First-principles data

As measured, KClO4 (Pnma) has a band gap of 6.0 eV (approximate value). Within HSE06, cubic potassium chlorate(VII) is found to have a calculated smallest direct gap of 7.14 eV and a calculated E_gap with SO coupling of 7.14 eV.
Within r2SCAN+U, Mn5SO12H8 (P-1) is found to have a calculated smallest direct gap of 2.65 eV.